First-principles data

* argutite (GeO2), indium dopant on a germanium site, q = -1, defect density 1×10²⁰ cm⁻³, without phonon-carrier scattering: HSE06 (partly with r2SCAN force constants) + T-matrix and Boltzmann transport (remark: the same calculation in r2SCAN missed its lab check on dopants that give free carriers) average defect scattering rate of 1.5 THz phonons from mass contrast alone 0.058 ns⁻¹, average defect scattering rate of 2 THz phonons from mass contrast alone 0.20 ns⁻¹, average defect scattering rate of 3 THz phonons from mass contrast alone 1.6 ns⁻¹, average defect scattering rate of 4 THz phonons from mass contrast alone 13 ns⁻¹, average defect scattering rate of 6 THz phonons from mass contrast alone 24 ns⁻¹, average defect scattering rate of 8 THz phonons from mass contrast alone 14 ns⁻¹
* NTa (No. 187), hydrogen at an interstitial site, lowest-energy site, H coordinated by 3 Ta and 6 N: r2SCAN H vibrational energy ħω (lowest of three modes, frozen host lattice) 97 meV, energy quantum of the second-highest of the three localised hydrogen vibrations with the host held fixed 262 meV, ħω_max of the three H modes (fixed host) 262 meV
* gaseous TaF5(C2H4), name: (ethylene)pentafluorotantalum: ωB97M-V//ωB97X-D3(BJ) (remark: not checked against measurements; DFT may falsely share the charge between the ion's pieces) adiabatic ionization potential (cation consists of loosely bound fragments) 10.17 eV
* clean α-Al2O3(0001) slab, surface Al atom (bonded to 3 O, and to N of the adsorbate; 0.2 Å above the adsorbate-free surface's top heavy atom) beside intact adsorbed N2, at a coverage of 0.73/nm²: PBEsol ΔSCF on r2SCAN+rVV10 geometries ΔBE(Al 2p3/2) vs. the substrate peak 0.39 eV